formula & case & method & remark & result \\
\hline
amorphous InGaZnO4 & O atom (bonded to 1 In, 1 Ga and 2 Zn; 3.63 Å from the defect) at interstitial H (charge +1; as a hydroxyl; nearest metals Ga at 2.3 Å, Zn at 2.5 Å, Zn at 2.5 Å, In at 2.6 Å and Zn at 2.7 Å) & r²SCAN & not checked against measurements; a learned potential made the glass; without the cell's charged background, about 0.2 eV higher per unit of positive charge; with the core hole its sign may differ & initial-state O 1s binding-energy shift (relative to its element's mean in the defect-free film) 0.40 eV; initial-state O 1s binding-energy shift (relative to the same atom without the defect) 0.18 eV \\
amorphous SiO$_{2}$ with 4.1 OH groups per square nanometer & reaction O-SiH(NMe2)2* → O-SiH(NMeCH2)* + HNMe2 (hydrogen transfer between ligands; following O-H* + SiH(NMe2)3 → O-SiH(NMe2)2* + HNMe2; the grafted Si is bonded to one O of the surface), in-plane supercell area 1.45 nm² & rev-vdW-DF2//r²SCAN+rVV10 & not checked against measurements; one patch of a glass that a learned potential made & reaction energy (to the separated products, at the best site found) 2.54 eV \\
hydroxylated monoclinic-phase HfO$_{2}$ ($\bar{1}$11), OH site density 2.3 per nm² terminal plus 2.3 per nm² bridging & reaction O-H* + MoO2Cl2 → O-MoO2Cl* + HCl (first ligand exchange), in-plane supercell area 1.31 nm² & r²SCAN+rVV10 & not checked against measurements & adsorption energy before reaction (negative if bound) -2.34 eV; reaction energy (from the separated reactants to the separated products) -1.48 eV; reaction energy (from the separated reactants to the separated products, at the best site found) -1.88 eV; reaction energy (from the separated reactants to the adsorbed products, before desorption) -2.09 eV; desorption energy of the gaseous product 0.61 eV \\
Ru(acac)2(CO)2 adsorbed on Ru(0001) precovered with 5.7 NH per nm² & 1.59 nm² cell, acac: acetylacetonate & RPBE//rev-vdW-DF2 & the same calculation in rev-vdW-DF2 missed its lab check on clean surfaces & adsorption energy (negative if bound) 1.32 eV; change in adsorption energy from the clean surface (positive if weaker) 0.80 eV \\